Calculated properties

1. 2×1-reconstructed Si(100) with both atoms of each dimer terminated by one H apiece, dicarbonyl(methylcyclopentadienyl)(nitrosyl)molybdenum adsorbed, A = 1.18 nm² per cell: r2SCAN+rVV10 closest approach of the molecule's Mo to any surface H atom 3.08 Å
2. gaseous GeClBr3, name: tribromochlorogermane: binary-encounter-Bethe (BEB) theory on Hartree-Fock orbitals with an ωB97M-V threshold (remark: not checked against measurements) σ_ion (total, electron impact, 12 eV) 0.168 Å², σ_ion (total, electron impact, 15 eV) 2.38 Å², σ_ion (total, electron impact, 20 eV) 6.85 Å², σ_ion (total, electron impact, 30 eV) 12.3 Å², σ_ion (total, electron impact, 50 eV) 16.3 Å², σ_ion (total, electron impact, 70 eV) 16.7 Å²
3. SnS-type phase of monolayer SnS, +2% in-plane biaxial strain, no polar off-centering, same unit cell as the polar structure: HSE06 on r2SCAN+rVV10 geometries (remark: not checked against measurements) total energy minus that of the polar form 170.49 meV per 4-atom cell
4. the reaction AlH(N(CH3)2)2* → AlH(N(CH3)2)* + N(CH3)2* on Al-terminated Al3Ti(110): harmonic transition-state theory on RPBE//rev-vdW-DF2 log10 of the forward rate coefficient in s⁻¹ at 200 °C 4.4, log10 of the forward rate coefficient in s⁻¹ at 300 °C 6.1, log10 of the forward rate coefficient in s⁻¹ at 400 °C 7.3, common logarithm of the rate constant of the back reaction in s⁻¹ per site, at 300 °C and unit coverages 6.7, log10 of the probability of reaction per surface impingement from the gas at 300 °C -1.1
5. polar orthorhombic (Pca21) ZrO2 with Ca on 3.12% of the cation sites and compensating vacancies on 1.56% of the O sites, cell and ions relaxed to zero stress, single Zr31CaO63 SQS cell: LDA (remark: not checked against measurements) ⟨ε∞⟩ 5.42
6. hcp ruthenium in P63/mmc, substitutional hafnium dopant (HfRu): r2SCAN (remark: the same calculation in PBEsol missed its lab check) minimum principal component of the elastic dipole tensor (positive = expansive) 11.9 eV, intermediate eigenvalue of the elastic dipole tensor (positive for lattice expansion) 11.9 eV, elastic dipole tensor, max. principal value (> 0 for expansion) 16.5 eV
7. reaction Ge(GeH3)(OH)2-GeH3 + H2O (Ge-Ge cleavage, aqueous, Ge cluster model), +3 explicit H2O, pure H2O, associative: r2SCAN-D4/SMD//B3LYP-D4 (remark: this method missed its lab check; the change with temperature is unreliable; ωB97M-V's barriers for Ge and SiGe are far above those from measured etch rates) log10 of the Eyring rate constant per bond (s⁻¹) in pure water at 80 °C -6.7, log10 of the Eyring rate constant per bond (s⁻¹) in pure water at 160 °C -4.7
8. Ta-doped SnO2 (P42/mnm, 4.17% of Sn sites substituted, 1.1×10²¹ cm⁻³), periodic dopants in the neutral charge state, lattice vectors of the r2SCAN-relaxed undoped host, spin-orbit effects omitted: r2SCAN (remark: not checked against measurements) mean energy of the second-lowest Ta d level in the conduction band (above the valence band edge) 4.49 eV, bottom of the second-lowest Ta d level in the conduction band (above the valence band edge) 4.03 eV, top of the second-lowest Ta d level in the conduction band (above the valence band edge) 4.77 eV, filling of the second-lowest Ta d level in the conduction band 0.0 %, share on Ta of the second-lowest Ta d level in the conduction band 61 %
9. low-density a-InGaZnO4 (ρ = 5.24 g/cm³), Ga atom (neighbours O at 1.79, 1.82 and 1.82 Å; nearest metal Ga at 3.27 Å; 1.83 Å from the defect) at an O vacancy (charge +1; the missing O was bonded to 2 Ga and 1 Zn; nearest metals Ga at 1.7 Å, Ga at 1.8 Å, Zn at 3.3 Å, Ga at 3.9 Å and In at 3.9 Å): r2SCAN (remark: not checked against measurements; a learned potential made the glass; this method's Ga and In couplings were 30 to 70% too small in two measured radicals; the isotropic part lacks core polarization; this form is never the stable one in HSE06) ⁶⁹Ga isotropic hyperfine coupling constant 314 MHz, smallest-magnitude principal value of the ⁶⁹Ga hyperfine tensor 287 MHz, gallium-69 principal hyperfine parameter A of intermediate magnitude 288 MHz, ⁶⁹Ga hyperfine coupling Azz (largest-magnitude principal value) 367 MHz
10. SiMe3(OH) adsorbed on amorphous Al2O3 with 7.2 OH per nm², coverage 0.90 per nm², intact: r2SCAN+rVV10 (remark: one small patch, and a learned potential made the glass; the surface is metastable, as it has a lower form) net charge of the adsorbed species by Bader partitioning 0.02 e, vacuum-level change caused by the adsorbate -0.83 eV
11. OH-terminated α-cristobalite SiO2(101) (4.9 single silanols/nm²), etch step (*CH2)(*O)2SiF + H(g) → (*O)2SiHF + *CH2• (H• breaking the Si-C back bond, from the Si side; CH2 in place of one of the site's O neighbours), surface area of 1.63 nm² per cell: ωB97M-V//r2SCAN+rVV10 (remark: r2SCAN+rVV10 missed its lab check on barriers; semilocal DFT tends to lower or remove radicals' barriers) barrier height measured from the adsorbed state 0.94 eV, TS energy relative to separated reactants 0.98 eV, reverse activation barrier, Ea,rev 0.53 eV, effective activation energy Ea,eff (largest uphill climb from any state to a later one) 0.98 eV
12. pseudomorphic Ta/TiN(100) with a clean substrate surface: RPBE (remark: the same calculation in r2SCAN+rVV10 missed its lab check on wetting) formation energy per atom of monolayer 1 relative to the unstrained bulk metal (negative = wetting) 1.01 eV, energy change per atom on transferring metal from its unstrained bulk to monolayer 2 0.06 eV, energy change per atom on transferring metal from its unstrained bulk to monolayer 3 0.14 eV, surface energy change Δγ at 1 ML, with the film metal referenced to its bulk 1.82 J/m^2, first-layer binding energy per atom with respect to isolated gas-phase atoms (positive if bound) 6.46 eV
13. a (110) superlattice of perovskite SrTiO3 and LaAlO3, 3 and 1 cation planes in turn, stress-free, space group Pmma, pseudocubic axes a ≤ b: r2SCAN+rVV10 (remark: not checked against measurements) unit cell parameter a 3.865 Å, length of lattice vector b 3.865 Å, cell parameter along the c axis 3.873 Å, volume per f.u. 57.87 Å3, average M–X–M angle between connected octahedra 171.6 deg
14. bare (110) face of tungsten, dicarbonyl(methylcyclopentadienyl)(nitrosyl)molybdenum adsorbed on a full inhibitor layer of acetylacetone (enol) (bound by Hacac → C5H7O2* + ½ H2; 2.7 per nm²), supercell area 1.48 nm², p_gas = 10 Pa: transition-state theory on optB88-vdW//r2SCAN+rVV10 (remark: not checked against measurements; with estimated vibrations) log10(equilibrium coverage) of the molecularly adsorbed species at 250 °C, as a fraction of sites and with reactions neglected -8.1
15. Si-N bond breaking by H2O, with assistance from H3PO4, in the water-solvated Si(CH3)(OH)2-NHSiH3 cluster model of SiCN, associative attack at 1 molar etchant, with 3 more water molecules included explicitly: ωB97M-V/SMD//B3LYP-D4 (remark: this method missed its lab check; ωB97M-V's Si-N barriers are far below those from measured etch rates) gas-phase electronic component of the free-energy barrier at 25 °C -53.4 kJ mol⁻¹, ΔΔG‡_solv (continuum model, 25 °C) 17.3 kJ mol⁻¹, zero-point energy contribution to the Gibbs free energy of activation at 25 °C 18.9 kJ mol⁻¹, thermal enthalpy term ΔH‡_therm of the Gibbs energy of activation at 25 °C -4.0 kJ mol⁻¹, entropy term (-TΔS) of the free energy barrier at 25 °C 65.7 kJ mol⁻¹
16. the reaction CCHC* → CCC* + H* on Si-terminated TiSi(210) (axes b < c < a): harmonic transition-state theory on optB88-vdW//rev-vdW-DF2 (remark: the same calculation in rev-vdW-DF2 missed its lab check on barriers) log10 of the forward rate coefficient in s⁻¹ at 200 °C -2.5, log10 of the forward rate coefficient in s⁻¹ at 300 °C 0.2, log10 of the forward rate coefficient in s⁻¹ at 400 °C 2.2, common logarithm of the rate constant of the back reaction in s⁻¹ per site, at 300 °C and unit coverages 3.8